DFT results

Ir(111)-(2×2)-O (θ = 1/4, fcc sites), O atom (bonded to H and C; donating an H bond to O) of intact adsorbed HCOOH, coverage 0.98 per nm²
functional: r2SCAN ΔSCF on r2SCAN+rVV10 geometries
remark: not checked against measurements
ΔBE(O 1s) vs. O bonded to H and C in HCOOH(g), bare-surface work function added: -1.85 eV
initial-state part of the O 1s shift (relative to O bonded to H and C in gaseous HCOOH, after adding the adsorbate-free surface's work function): 1.01 eV
final-state (screening) part of the O 1s shift (relative to O bonded to H and C in gaseous HCOOH, after adding the adsorbate-free surface's work function): -2.86 eV

SiH(CH₃)₃ + HI → SiI(CH₃)₃ + H₂ (gas-phase protonolysis)
functional: ωB97X-D3(BJ)
Si-I distance (new bond, first product): 2.45 Å
Mayer's bond order for the new silicon-iodine bond in the first-listed product: 1.06
Hirshfeld charge of Si in the first product: 0.35 e
d(H–H) of the new bond in the second product: 0.76 Å
second-product Mayer bond order for the new H-H bond: 1.00

wurtzite AlN co-doped with Ca (16.7% of cation sites) and Ta (8.33% of cation sites), stress-free, one quasi-random Al36Ca8Ta4N48 cell
functional: r2SCAN+rVV10
N effective coordination number: 3.5
d_mean(N), bond length: 1.923 Å

InF3(01-12), reaction In(py)2* + 3 F* → In vacancy + InF3(py)2(g) (py = pyridine) at a top In atom (originally bonded to 6 F), 1.17 nm² cell
functional: RPBE//r2SCAN+rVV10
remark: not checked against measurements; a state may be metastable; crowded by its periodic images
desorption energy (E_des) of the etch product: 1.90 eV

a Mo vacancy in a stack of amorphous Al2O3 between Mo(110) electrodes, 4.4 Å inside the electrode from interface 1, at a site bonded to 14 Mo, 8.9×10¹³ per cm²
functional: LAK
remark: one site in one model; only its sign was checked against measurements
ΔΦ_e, positive for increasing effective work function: 0.06 eV

cubic rocksalt (B1) Ga₀.₇₅Sc₀.₂₅N with 12.5% lutetium substitution on the cation sublattice, stress-free, one quasi-random Ga30Sc12Lu6N48 cell
functional: LDA
remark: not checked against measurements
a-axis lattice constant: 4.328 Å

unsupported (001) nanosheet comprising 5 cationic layers of orthorhombic Pbcn-ZrO₂, indexed on a 5.0 × 5.6 × 5.2 Å cell, bare
functional: HSE06 on r2SCAN+rVV10 geometries
remark: this method missed its lab check; the Pbcn crystal isn't quite a minimum; the k-mesh can miss a band edge
ionisation potential from the bulk valence band maximum at the higher-vacuum-level face: 8.86 eV
ionization energy from the bulk VBM at the surface with the lower vacuum level: 7.62 eV

B11 TiCu
functional: r2SCAN
remark: not checked against measurements
open Fermi surface sheets as a percentage of total Fermi surface area: 100 %

bare Ru(0001), reaction C5H7O2* + H2O → Hacac + OH* at a full inhibitor layer of acetylacetone (enol) (bound by Hacac → C5H7O2* + ½ H2; 2.5 per nm²), 1.57 nm² cell
functional: optB88-vdW//r2SCAN+rVV10
remark: r2SCAN+rVV10 missed its lab check on layers' densities and losses; a higher saddle may lie on the way
energy barrier with respect to the adsorbed state: 0.68 eV
ΔE_TS (vs. separated reactants): 0.21 eV

amorphous In-Ga-Zn oxide (In:Ga:Zn = 2:1:1), O atom (bonded to 2 In and 1 Zn; to 3 In and 1 Zn without the defect; 2.78 Å from the defect) at an O vacancy holding one H (charge -1; as H on metal; the missing O was bonded to 3 In and 1 Zn; nearest metals Ga at 1.6 Å, In at 1.7 Å, In at 2.4 Å, Zn at 3.0 Å and In at 3.6 Å)
functional: r2SCAN
remark: not checked against measurements; a learned potential made the glass; metals trap two of the electrons, and in HSE06 such forms are almost never as stable as charge +1; without the cell's charged background, about 0.2 eV higher per unit of positive charge; with the core hole its sign may differ
initial-state contribution to the O 1s binding energy shift from the average over O atoms in the defect-free film: -0.13 eV
ΔE_B(O 1s, initial state) with respect to the same site in the defect-free cell: -0.07 eV

hexagonal hafnium metal (Hf) (space group P6₃/mmc), 1/3[11̄00](0001) slip, under 3% tensile strain along the plane's normal, counting the work against that constant stress
functional: RPBE on r2SCAN geometries
remark: not checked against measurements
γ_usf with in-plane atomic positions held fixed and relaxation along the plane normal: 358 mJ/m²
generalised stacking fault energy at complete slip, with relaxation restricted to the normal direction: 235 mJ/m²

O-site co-substituted α-PbO₂-type TiO₂ (1 N + 1 F, 8-f.u. cell), lowest arrangement found, stress-free
functional: r2SCAN+rVV10
remark: this method missed its lab check; these methods wrongly put other TiO2 phases below rutile; the α-PbO2-type cell's phonons weren't tested
energy relative to rutile: -13.8 meV per formula unit

cubic cobalt monoaluminide (CoAl) (space group Pm3̄m), free-standing (100) slab, 2.96 nm thick,, 21 atomic layers, both faces Al-terminated
functional: RPBE on rescaled PBEsol geometries
remark: not checked against measurements
per-atom excess energy E_exc vs. bulk (0 K, extra atoms vs. Al metal): 0.060 eV/atom
0 K surface excess energy per nominal area with a metallic Al reservoir for off-stoichiometric atoms: 1.22 J/m^2

loss of F⁻ from SnF₃Cl on gas-phase electron attachment to leave neutral SnF₂Cl
functional: PBE0-D3(BJ)//ωB97X-D3(BJ)
remark: not checked against measurements
E_th (thermochemical, 0 K): 1.18 eV

Cu₂O(100) with a bridging OH density of 5.6 nm⁻², as a model of the native oxide on Cu, dichlorobis(cyclopentadienyl)hafnium adsorbed, 1.43 nm² cell
functional: r2SCAN+rVV10
remark: not checked against measurements
adsorption energy for molecular (undissociated) adsorption, negative if favorable: -1.28 eV

the gas-phase dissociative electron attachment e⁻ + PbMe → Pb⁻ + CH3
functional: r2SCAN-D4//ωB97X-D3(BJ)
remark: not checked against measurements
E_th (thermochemical, 0 K): 0.79 eV

NH₂/NH-terminated amorphous Si₃N₄ (4.3 NH₂/nm², 4.3 NH/nm²), reaction N-[C3H7Cl2Si]* + HfCl4 → N-HfCl3* + [C3H7Cl2Si]Cl at a full inhibitor layer of trichloro(propyl)silane (bound by Si(nPr)Cl3 + H* → SiC3H7Cl2* + HCl; 2.6 per nm²), less one molecule per cell,, 1.16 nm² cell
functional: r2SCAN+rVV10
remark: not checked against measurements; an unconfirmed saddle; its edge-sharing tetrahedra may be unusually reactive; one patch of a glass that a learned potential made; the slab has a lower form
ΔE_TS (vs. separated reactants): 0.96 eV
energy barrier with respect to the adsorbed state: 1.50 eV

amorphous indium gallium zinc oxide with an atomic ratio of In:Ga:Zn = 1:3:2, In atom (neighbours O at 2.05, 2.19, 2.20, 2.20, 2.29 and 2.31 Å; nearest metal Zn at 2.96 Å; 3.79 Å from the defect) at an O vacancy (charge +1; the missing O was bonded to 2 Ga and 2 Zn; nearest metals Zn at 1.6 Å, Ga at 1.8 Å, Ga at 2.3 Å, Zn at 2.4 Å and Ga at 3.4 Å)
functional: r2SCAN
remark: a learned potential made the glass; this form is never the stable one in HSE06
atomic s spin population ρ_s in the PAW sphere: 0.002 electrons
p-projected spin density integrated over the atomic PAW sphere: 0.000 electrons
on-site d spin population (PAW sphere): 0.001 electrons

the gas-phase dissociative ionization e⁻ + SeH(SiH3) → SeH + SiH3⁺ + 2 e⁻
functional: r2SCAN-D4//ωB97X-D3(BJ)
remark: not checked against measurements
E_th (thermochemical, 0 K): 11.45 eV

polar orthorhombic (Pca21) Hf0.5Zr0.5O2 with Ge on 6.25% of the cation sites, (111) film at +2% biaxial strain, one quasi-random Hf15Zr15Ge2O64 cell, single domain, axis 1 the long one and 3 along the polarization as counted from fluorite
functional: r2SCAN
remark: not checked against measurements; functionals disagree widely
piezoelectric coefficient e33: -3.80 C m⁻²

initial complex formed between NbBr₅ and SiH₂ in the gas phase en route to the insertion product Nb(SiH₂Br)Br₄, singlet
functional: PBE0-D3(BJ)//ωB97X-D3(BJ)
remark: not checked against measurements
enthalpy relative to the separated reactants at 298 K: -136.1 kJ/mol

aqueous species Fe(C₂H₃O₂)₂(H₂O)₄⁺, octahedral, sextet, ligand bound by 2 carboxyl O; ligand, in any protonation state: acetate
functional: B3LYP-D4/C-PCM with no outer waters
highest ν_harm: 3804 cm⁻¹

CH3C(C)CH3 adsorbed on Rh(111)
functional: rev-vdW-DF2
Bader charge on the adsorbate (net): -0.23 e
adsorption-induced work function change at a coverage of one adsorbate per 1.01 nm²: -0.68 eV
upper end of the adsorbate's harmonic vibrational spectrum: 2994 cm⁻¹

SiCl₃N(C(CH₃)(NCH₃))(CH₃) fragment on Ni–Si-terminated NiSi (111)
functional: optB88-vdW//rev-vdW-DF2
remark: the same calculation in rev-vdW-DF2 missed its lab check; a lower, chelated state may have been missed
E_ads (negative if bound): -1.35 eV
E_form relative to CH₄, NH₃, SiH₄, HCl and H₂ gases: -0.05 eV

hydroxylated α-cristobalite SiO₂(101) (single silanols, 4.9 OH/nm²), band of the symmetric Ru-C stretch of CH bonded to two C and Ru (one mode per cell) at the reacting site after the step O-H* + Ru(EtCp)(dmpd) → O-Ru(EtCp)* + Hdmpd (dmpd = 2,4-dimethylpentadienyl), 1.6 nm² cell
functional: PBEsol
remark: the product may have lower forms
avg. bond length (stretching bonds): 2.094 Å

pair of neutral Be and Ni atoms in vacuum, lowest electronic state found, relative to the separate atoms
functional: scalar-relativistic MP2
remark: not checked against measurements
interaction energy ΔE_int at 0.35 Å: 635.2 eV
interaction energy ΔE_int at 0.4 Å: 451.2 eV
interaction energy ΔE_int at 0.45 Å: 330.5 eV
interaction energy ΔE_int at 0.5 Å: 245.8 eV
interaction energy ΔE_int at 0.6 Å: 136.7 eV
interaction energy ΔE_int at 0.7 Å: 75.38 eV

polar Pca2₁ orthorhombic HfO₂, (011) film at -1% biaxial strain
functional: PBEsol
remark: not checked against measurements
a-axis lattice constant: 5.176 Å
unit-cell parameter b: 5.019 Å
c-axis length: 5.036 Å

(2×1)-reconstructed Ge(100) carrying one Cl on every dimer atom, etch step (*Ge)2(*GeCl)GeCl + H(g) → (*Ge)(*GeCl)GeHCl + *Ge• (H• breaking the Ge-Ge back bond), 1.28 nm² cell
functional: r2SCAN+rVV10
remark: its electronic state is in doubt
length of the Ge–H bond formed in the reaction, in the product geometry: 1.54 Å

the gas-phase dissociation AlCl2(PH3) → AlCl2 + PH3
functional: B2GP-PLYP-D3(BJ)//ωB97X-D3(BJ)
remark: not checked against measurements
bond cleavage energy at 0 K: 0.55 eV

surface reaction Ti(NH)F_ads → TiNF_ads + H_ads on TiN(100), N/Ti termination
functional: harmonic transition-state theory on r2SCAN+rVV10//rev-vdW-DF2
remark: the same calculation in rev-vdW-DF2 missed its lab check on barriers; the barrier may be too low, as DFT didn't follow the whole path
200 °C forward rate constant, log10(k/s⁻¹): 2.9
300 °C forward rate constant, log10(k/s⁻¹): 4.6
400 °C forward rate constant, log10(k/s⁻¹): 5.8
log₁₀(k_−1/s⁻¹), reverse step, per site with θ = 1 for each reacting adsorbate, T = 300 °C: 11.6

Ir–OH bond cleavage in gas-phase Ir(OH)
functional: B2GP-PLYP-D3(BJ)//ωB97X-D3(BJ)
remark: not checked against measurements
bond cleavage energy at 0 K: 3.31 eV

interstitial oxygen in amorphous indium gallium zinc oxide (In:Ga:Zn = 3:1:2), at a site where it rests at charge 0 as a peroxide ion, with O bonded to Zn at 2.02 Å, and O bonded to Zn at 1.93 Å, Ga at 1.98 Å, In at 2.39 Å
functional: r2SCAN
remark: a learned potential made the glass; not checked against measurements, and a related check on crystals missed; a single hole may be bound too weakly; one site in one model
transition level ε(-/0) measured down from the CBM: 0.79 eV
transition level ε(2-/-) measured down from the CBM: 0.54 eV
transition level ε(-/0) measured from the VBM: 0.32 eV
transition level ε(2-/-) measured from the VBM: 0.56 eV